Calculated properties

At the PBEsol on rescaled r2SCAN geometries level, an isolated 0.99 nm thick (0001) slab of hexagonal WC [P-6m2] (thickness 7 atomic layers, two W-terminated surfaces, T = 300 K, I ∥ [11-20]) (remark: not checked against measurements) shows a ballistic conductance per unit width of 6.62 G₀/nm, a ballistic conductance normalised to cross-sectional area of 0.519 ×10¹⁵ S/m², a ballistic conductance per unit area normalised by its bulk value of 1.71 and a conductivity normalised by its bulk value at the same constant τ of 1.73. At the r2SCAN level, an isolated 0.67 nm thick (110) slab of cubic Rh [Fm-3m] (5-atomic-layer slab, ordered Cl adsorption on the top side at a coverage of 9.8 × 10¹⁴ atoms/cm², conduction along [001] at 300 K) (remark: not checked against measurements; magnetic here, unlike the bulk, perhaps spuriously; functionals differ widely on its moments; the adsorbed atoms are so close that they probably repel and overlap) shows a ballistic conductance per unit width of 11.4 G₀/nm, a ballistic conductance normalised to cross-sectional area of 1.31 ×10¹⁵ S/m², a ballistic conductance per unit area normalised by its bulk value of 0.551, a conductivity normalised by its bulk value at the same constant τ of 0.277, a percentage of ballistic conductance carried by majority-spin electrons of 53 % and a G<sub>bal</sub>/G<sub>bal</sub>,clean along the same crystal direction of 0.843. At the PBEsol on rescaled r2SCAN geometries level, an isolated 0.63 nm thick (100) slab of cubic Mo [Im-3m] (4 ML, T = 300 K, I ∥ [011]) (remark: not checked against measurements; functionals differ widely on its moments) shows a ballistic Landauer conductance per unit width at μ − E<sub>F</sub> = -0.2 eV of 11.1 G₀/nm, a ballistic Landauer conductance per unit width at μ − E<sub>F</sub> = -0.1 eV of 11.7 G₀/nm, a ballistic Landauer conductance per unit width at μ − E<sub>F</sub> = +0.1 eV of 8.21 G₀/nm and a ballistic Landauer conductance per unit width at μ − E<sub>F</sub> = +0.2 eV of 7.41 G₀/nm. According to RPBE on rescaled PBEsol geometries, an isolated 0.42 nm thick (100) slab of cubic CoAl [Pm-3m] (thickness 3 atomic layers, two Al-terminated surfaces, T = 300 K, I ∥ [011]) (remark: not checked against measurements) has a ballistic Landauer conductance per unit width at μ − E<sub>F</sub> = -0.2 eV of 4.33 G₀/nm, a ballistic Landauer conductance per unit width at μ − E<sub>F</sub> = -0.1 eV of 4.56 G₀/nm, a ballistic Landauer conductance per unit width at μ − E<sub>F</sub> = +0.1 eV of 5.54 G₀/nm and a ballistic Landauer conductance per unit width at μ − E<sub>F</sub> = +0.2 eV of 6.00 G₀/nm. According to RPBE on rescaled r2SCAN geometries, an isolated 1.1 nm thick (100) slab of cubic CoSi [P2<sub>1</sub>3] (20 atomic layers, Co/Si termination on both surfaces, each cut 0.87 Å above the next Co/Si layer, ordered O adlayer on the top surface at 5.2 atoms/nm², T = 300 K, transport along the lower-conductance in-plane <100> direction) (remark: not checked against measurements; another spin state competes) has a ballistic Landauer conductance per unit width at μ − E<sub>F</sub> = -0.2 eV of 3.34 G₀/nm, a ballistic Landauer conductance per unit width at μ − E<sub>F</sub> = -0.1 eV of 2.88 G₀/nm, a ballistic Landauer conductance per unit width at μ − E<sub>F</sub> = +0.1 eV of 3.51 G₀/nm and a ballistic Landauer conductance per unit width at μ − E<sub>F</sub> = +0.2 eV of 3.10 G₀/nm. According to r2SCAN, an isolated 0.64 nm thick (001) slab of orthorhombic TiSi<sub>2</sub> [Fddd] (a shortest and c longest, 3 atomic planes, 5.1 ordered F adatoms per nm² on the top side, I ∥ [1-10] at 300 K) (remark: not checked against measurements; magnetic here, unlike the bulk, perhaps spuriously; functionals differ widely on its moments) has a ballistic Landauer conductance per unit width at μ − E<sub>F</sub> = -0.2 eV of 2.89 G₀/nm, a ballistic Landauer conductance per unit width at μ − E<sub>F</sub> = -0.1 eV of 2.51 G₀/nm, a ballistic Landauer conductance per unit width at μ − E<sub>F</sub> = +0.1 eV of 3.68 G₀/nm and a ballistic Landauer conductance per unit width at μ − E<sub>F</sub> = +0.2 eV of 4.52 G₀/nm. At the RPBE on rescaled r2SCAN geometries level, an isolated 4.95 nm thick (111) slab of cubic Cu [Fm-3m] (24 ML, T = 300 K, I ∥ [1-21]) (remark: not checked against measurements) shows a ballistic Landauer conductance per unit width at μ − E<sub>F</sub> = -0.2 eV of 66.3 G₀/nm, a ballistic Landauer conductance per unit width at μ − E<sub>F</sub> = -0.1 eV of 66.7 G₀/nm, a ballistic Landauer conductance per unit width at μ − E<sub>F</sub> = +0.1 eV of 67.5 G₀/nm and a ballistic Landauer conductance per unit width at μ − E<sub>F</sub> = +0.2 eV of 67.6 G₀/nm. According to r2SCAN, a free-standing 0.45 nm thick (100) film of RuAl [Pm-3m] (3 atomic layers, both faces Al-terminated, 300 K, current along [011]) (remark: not checked against measurements; magnetic here, unlike the bulk, perhaps spuriously) has a ballistic conductance per unit width of 3.10 G₀/nm, a ballistic conductance normalised to cross-sectional area of 0.536 ×10¹⁵ S/m², a ballistic conductance per unit area normalised by its bulk value of 0.394, a conductivity normalised by its bulk value at the same constant τ of 0.367 and a percentage of ballistic conductance carried by majority-spin electrons of 74 %. At the r2SCAN level, an isolated 0.48 nm thick (0001) slab of hexagonal MoP [P-6m2] (thickness 3 atomic layers, two P-terminated surfaces, T = 300 K, I ∥ [1-100]) (remark: not checked against measurements; a lower magnetic state may have been missed) shows a ballistic conductance per unit width of 7.81 G₀/nm, a ballistic conductance normalised to cross-sectional area of 1.27 ×10¹⁵ S/m², a ballistic conductance per unit area normalised by its bulk value of 2.14 and a conductivity normalised by its bulk value at the same constant τ of 1.25. At the PBEsol + non-self-consistent spin-orbit coupling on rescaled r2SCAN geometries level, a free-standing 0.44 nm thick (0001) film of TaSi2 [P6222] (2 atomic layers, 300 K, current along [11-20]) (remark: not checked against measurements) shows a ballistic conductance per unit width of 3.64 G₀/nm, a ballistic conductance normalised to cross-sectional area of 0.647 ×10¹⁵ S/m², a ballistic conductance per unit area normalised by its bulk value of 1.74 and a conductivity normalised by its bulk value at the same constant τ of 2.04. According to PBEsol on rescaled r2SCAN geometries, an isolated 0.7 nm thick (001) slab of orthorhombic Ni<sub>2</sub>Si [Pnma] (slab of 12 atomic planes cleaved to leave Ni 0.64 Å above the underlying Si plane on each face, conduction along [100] at 300 K) (remark: not checked against measurements) has a ballistic Landauer conductance per unit width at μ − E<sub>F</sub> = -0.2 eV of 6.44 G₀/nm, a ballistic Landauer conductance per unit width at μ − E<sub>F</sub> = -0.1 eV of 6.85 G₀/nm, a ballistic Landauer conductance per unit width at μ − E<sub>F</sub> = +0.1 eV of 6.23 G₀/nm and a ballistic Landauer conductance per unit width at μ − E<sub>F</sub> = +0.2 eV of 6.73 G₀/nm. At the r2SCAN level, an isolated 0.63 nm thick (001) slab of orthorhombic IrSi [Pnma] (slab of 8 atomic planes cleaved to leave Si 0.89 Å above the underlying Ir plane on each face, conduction along [100] at 300 K) (remark: not checked against measurements) shows a ballistic Landauer conductance per unit width at μ − E<sub>F</sub> = -0.2 eV of 3.42 G₀/nm, a ballistic Landauer conductance per unit width at μ − E<sub>F</sub> = -0.1 eV of 2.19 G₀/nm, a ballistic Landauer conductance per unit width at μ − E<sub>F</sub> = +0.1 eV of 1.81 G₀/nm and a ballistic Landauer conductance per unit width at μ − E<sub>F</sub> = +0.2 eV of 1.71 G₀/nm. At the PBEsol on rescaled r2SCAN geometries level, a free-standing 1.16 nm thick (100) film of Ir [Fm-3m] (6 atomic layers, 300 K, current along [001]) (remark: not checked against measurements) shows a ballistic Landauer conductance per unit width at μ − E<sub>F</sub> = -0.2 eV of 26.8 G₀/nm, a ballistic Landauer conductance per unit width at μ − E<sub>F</sub> = -0.1 eV of 26.7 G₀/nm, a ballistic Landauer conductance per unit width at μ − E<sub>F</sub> = +0.1 eV of 24.7 G₀/nm and a ballistic Landauer conductance per unit width at μ − E<sub>F</sub> = +0.2 eV of 24.5 G₀/nm. According to RPBE on rescaled r2SCAN geometries, an isolated 1.07 nm thick (001) slab of tetragonal Al<sub>3</sub>Ti [I4/mmm] (D022 structure, 5 atomic layers, both faces Al-terminated, 300 K, current along [110]) (remark: not checked against measurements) has a ballistic Landauer conductance per unit width at μ − E<sub>F</sub> = -0.2 eV of 5.44 G₀/nm, a ballistic Landauer conductance per unit width at μ − E<sub>F</sub> = -0.1 eV of 5.59 G₀/nm, a ballistic Landauer conductance per unit width at μ − E<sub>F</sub> = +0.1 eV of 4.98 G₀/nm and a ballistic Landauer conductance per unit width at μ − E<sub>F</sub> = +0.2 eV of 5.09 G₀/nm. At the RPBE on rescaled r2SCAN geometries level, an isolated 0.68 nm thick (110) slab of tetragonal WSi<sub>2</sub> [I4/mmm] (3-atomic-layer slab, ordered H adsorption on the top side at a coverage of 5.6 × 10¹⁴ atoms/cm², conduction along [1-1-1] at 300 K) (remark: not checked against measurements) shows a ballistic Landauer conductance per unit width at μ − E<sub>F</sub> = -0.2 eV of 6.68 G₀/nm, a ballistic Landauer conductance per unit width at μ − E<sub>F</sub> = -0.1 eV of 6.76 G₀/nm, a ballistic Landauer conductance per unit width at μ − E<sub>F</sub> = +0.1 eV of 4.34 G₀/nm and a ballistic Landauer conductance per unit width at μ − E<sub>F</sub> = +0.2 eV of 4.11 G₀/nm. According to PBEsol on rescaled r2SCAN geometries, a free-standing 2.38 nm thick (111) film of Au [Fm-3m] (10 atomic layers, 300 K, current along [1-21]) (remark: not checked against measurements) has a ballistic Landauer conductance per unit width at μ − E<sub>F</sub> = -0.2 eV of 25.4 G₀/nm, a ballistic Landauer conductance per unit width at μ − E<sub>F</sub> = -0.1 eV of 25.7 G₀/nm, a ballistic Landauer conductance per unit width at μ − E<sub>F</sub> = +0.1 eV of 26.3 G₀/nm and a ballistic Landauer conductance per unit width at μ − E<sub>F</sub> = +0.2 eV of 26.6 G₀/nm. At the PBEsol on rescaled r2SCAN geometries level, a free-standing 0.24 nm thick (111) film of Al3Sc [Pm-3m] (1 atomic layer, 300 K, current along [10-1]) (remark: not checked against measurements) shows a ballistic conductance per unit width of 2.58 G₀/nm, a ballistic conductance normalised to cross-sectional area of 0.852 ×10¹⁵ S/m², a ballistic conductance per unit area normalised by its bulk value of 1.48 and a conductivity normalised by its bulk value at the same constant τ of 0.902. At the r2SCAN level, an isolated 0.85 nm thick (110) slab of cubic IrAl [Pm-3m] (4 ML, T = 300 K, I ∥ [001]) (remark: not checked against measurements) shows a ballistic conductance per unit width of 9.21 G₀/nm, a ballistic conductance normalised to cross-sectional area of 0.843 ×10¹⁵ S/m², a ballistic conductance per unit area normalised by its bulk value of 2.61 and a conductivity normalised by its bulk value at the same constant τ of 2.35. At the RPBE on rescaled r2SCAN geometries level, an isolated 0.57 nm thick (110) slab of tetragonal CuAl<sub>2</sub> [I4/mcm] (5-layer slab, Al-terminated on both sides, outermost Al–Al interlayer spacing 1.35 Å before relaxation, ordered Cl adlayer on the top surface at 4.9 atoms/nm², transport along [001] at 300 K) (remark: not checked against measurements) shows a ballistic Landauer conductance per unit width at μ − E<sub>F</sub> = -0.2 eV of 3.15 G₀/nm, a ballistic Landauer conductance per unit width at μ − E<sub>F</sub> = -0.1 eV of 3.99 G₀/nm, a ballistic Landauer conductance per unit width at μ − E<sub>F</sub> = +0.1 eV of 4.91 G₀/nm and a ballistic Landauer conductance per unit width at μ − E<sub>F</sub> = +0.2 eV of 4.54 G₀/nm. At the PBEsol on rescaled r2SCAN geometries level, an isolated 1.14 nm thick (001) slab of tetragonal TaP [I4<sub>1</sub>md] (thickness: 8 atomic layers, surfaces: nonequivalent, top termination: Ta, temperature: 300 K, current direction: less conductive in-plane <100>) (remark: not checked against measurements; functionals differ widely on its moments) shows a ballistic conductance per unit width of 6.49 G₀/nm, a ballistic conductance normalised to cross-sectional area of 0.444 ×10¹⁵ S/m², a ballistic conductance per unit area normalised by its bulk value of 8.71 and a conductivity normalised by its bulk value at the same constant τ of 4.87. At the RPBE on rescaled r2SCAN geometries level, an isolated 0.68 nm thick (110) slab of tetragonal MoSi<sub>2</sub> [I4/mmm] (3 ML, T = 300 K, I ∥ [1-10]) (remark: not checked against measurements) shows a ballistic conductance per unit width of 5.57 G₀/nm, a ballistic conductance normalised to cross-sectional area of 0.630 ×10¹⁵ S/m², a ballistic conductance per unit area normalised by its bulk value of 5.44 and a conductivity normalised by its bulk value at the same constant τ of 4.13. At the RPBE on rescaled r2SCAN geometries level, an isolated 0.5 nm thick (100) slab of tetragonal NbP [I4<sub>1</sub>md] (3 ML, T = 300 K, I ∥ [010]) (remark: not checked against measurements; functionals differ widely on its moments) shows a ballistic conductance per unit width of 3.24 G₀/nm, a ballistic conductance normalised to cross-sectional area of 0.497 ×10¹⁵ S/m², a ballistic conductance per unit area normalised by its bulk value of 8.01, a conductivity normalised by its bulk value at the same constant τ of 3.56 and a percentage of ballistic conductance carried by majority-spin electrons of 74 %. According to PBEsol on rescaled r2SCAN geometries, a free-standing 0.81 nm thick (110) film of NiAl [Pm-3m] (4 atomic layers, 300 K, current along [001]) (remark: not checked against measurements) has a ballistic Landauer conductance per unit width at μ − E<sub>F</sub> = -0.2 eV of 11.0 G₀/nm, a ballistic Landauer conductance per unit width at μ − E<sub>F</sub> = -0.1 eV of 11.0 G₀/nm, a ballistic Landauer conductance per unit width at μ − E<sub>F</sub> = +0.1 eV of 10.2 G₀/nm and a ballistic Landauer conductance per unit width at μ − E<sub>F</sub> = +0.2 eV of 10.0 G₀/nm. At the PBEsol + non-self-consistent spin-orbit coupling on rescaled r2SCAN geometries level, an isolated 0.47 nm thick (10-10) slab of hexagonal Ru [P6<sub>3</sub>/mmc] (4-atomic-layer slab, Ru termination on both sides, each cut 0.78 Å above the adjacent layer, 300 K, current ∥ [1-210]) (remark: not checked against measurements) shows a ballistic Landauer conductance per unit width at μ − E<sub>F</sub> = -0.2 eV of 9.16 G₀/nm, a ballistic Landauer conductance per unit width at μ − E<sub>F</sub> = -0.1 eV of 8.60 G₀/nm, a ballistic Landauer conductance per unit width at μ − E<sub>F</sub> = +0.1 eV of 8.53 G₀/nm and a ballistic Landauer conductance per unit width at μ − E<sub>F</sub> = +0.2 eV of 7.37 G₀/nm. At the RPBE on rescaled r2SCAN geometries level, an isolated 0.83 nm thick (010) slab of orthorhombic NiSi [Pnma] (5 ML, T = 300 K, I ∥ [001]) (remark: not checked against measurements) shows a ballistic Landauer conductance per unit width at μ − E<sub>F</sub> = -0.2 eV of 4.83 G₀/nm, a ballistic Landauer conductance per unit width at μ − E<sub>F</sub> = -0.1 eV of 4.17 G₀/nm, a ballistic Landauer conductance per unit width at μ − E<sub>F</sub> = +0.1 eV of 5.31 G₀/nm and a ballistic Landauer conductance per unit width at μ − E<sub>F</sub> = +0.2 eV of 5.96 G₀/nm. According to PBEsol + non-self-consistent spin-orbit coupling on rescaled r2SCAN geometries, an isolated 0.47 nm thick (111) slab of cubic Ag [Fm-3m] (2 ML, T = 300 K, I ∥ [1-21]) (remark: not checked against measurements) has a ballistic conductance per unit width of 5.74 G₀/nm, a ballistic conductance normalised to cross-sectional area of 0.950 ×10¹⁵ S/m², a ballistic conductance per unit area normalised by its bulk value of 1.07 and a conductivity normalised by its bulk value at the same constant τ of 1.05. At the r2SCAN level, an isolated 0.42 nm thick (111) slab of cubic RuSi [Pm-3m] (thickness 5 atomic layers, two Si-terminated surfaces, T = 300 K, I ∥ [1-21]) (remark: not checked against measurements) shows a ballistic conductance per unit width of 4.87 G₀/nm, a ballistic conductance normalised to cross-sectional area of 0.897 ×10¹⁵ S/m², a ballistic conductance per unit area normalised by its bulk value of 2.07 and a conductivity normalised by its bulk value at the same constant τ of 1.26. According to RPBE on rescaled r2SCAN geometries, an isolated 0.23 nm thick (111) slab of cubic Al [Fm-3m] (conduction along [10-1] at 300 K, thickness of 1 atomic plane) (remark: not checked against measurements) has a ballistic conductance per unit width of 6.34 G₀/nm, a ballistic conductance normalised to cross-sectional area of 2.09 ×10¹⁵ S/m², a ballistic conductance per unit area normalised by its bulk value of 1.45 and a conductivity normalised by its bulk value at the same constant τ of 1.31. At the PBEsol on rescaled r2SCAN geometries level, an isolated 1.17 nm thick (110) slab of cubic Ta [Im-3m] (5-atomic-layer slab, ordered O adsorption on the top side at a coverage of 6.5 × 10¹⁴ atoms/cm², conduction along [001] at 300 K) (remark: not checked against measurements) shows a ballistic Landauer conductance per unit width at μ − E<sub>F</sub> = -0.2 eV of 20.6 G₀/nm, a ballistic Landauer conductance per unit width at μ − E<sub>F</sub> = -0.1 eV of 21.0 G₀/nm, a ballistic Landauer conductance per unit width at μ − E<sub>F</sub> = +0.1 eV of 20.4 G₀/nm and a ballistic Landauer conductance per unit width at μ − E<sub>F</sub> = +0.2 eV of 19.0 G₀/nm. According to r2SCAN, a free-standing 1.19 nm thick (111) film of ZrN [Fm-3m] (9 atomic layers, both faces Zr-terminated, 300 K, current along [10-1]) (remark: not checked against measurements; magnetic here, unlike the bulk, perhaps spuriously) has a ballistic Landauer conductance per unit width at μ − E<sub>F</sub> = -0.2 eV of 9.84 G₀/nm, a ballistic Landauer conductance per unit width at μ − E<sub>F</sub> = -0.1 eV of 9.32 G₀/nm, a ballistic Landauer conductance per unit width at μ − E<sub>F</sub> = +0.1 eV of 8.58 G₀/nm and a ballistic Landauer conductance per unit width at μ − E<sub>F</sub> = +0.2 eV of 9.40 G₀/nm. At the PBEsol on rescaled r2SCAN geometries level, an isolated 1.77 nm thick (001) slab of tetragonal NbAs [I4<sub>1</sub>md] (12 atomic layers thick, inequivalent surfaces, Nb-terminated top covered by an ordered hydrogen overlayer at 8.3 atoms nm⁻², T = 300 K, current ∥ the more conductive in-plane ⟨100⟩ axis) (remark: not checked against measurements; functionals differ widely on its moments) shows a ballistic conductance per unit width of 8.19 G₀/nm, a ballistic conductance normalised to cross-sectional area of 0.362 ×10¹⁵ S/m², a ballistic conductance per unit area normalised by its bulk value of 6.66, a conductivity normalised by its bulk value at the same constant τ of 4.91 and a G<sub>bal</sub>/G<sub>bal</sub>,clean along the same crystal direction of 1.07. According to RPBE on rescaled r2SCAN geometries, an isolated 1.05 nm thick (110) slab of cubic RhAl [Pm-3m] (5-atomic-layer slab, ordered N adsorption on the top side at a coverage of 8 × 10¹⁴ atoms/cm², conduction along [1-10] at 300 K) (remark: not checked against measurements; functionals differ widely on its moments) has a ballistic Landauer conductance per unit width at μ − E<sub>F</sub> = -0.2 eV of 6.84 G₀/nm, a ballistic Landauer conductance per unit width at μ − E<sub>F</sub> = -0.1 eV of 6.39 G₀/nm, a ballistic Landauer conductance per unit width at μ − E<sub>F</sub> = +0.1 eV of 4.80 G₀/nm and a ballistic Landauer conductance per unit width at μ − E<sub>F</sub> = +0.2 eV of 4.02 G₀/nm.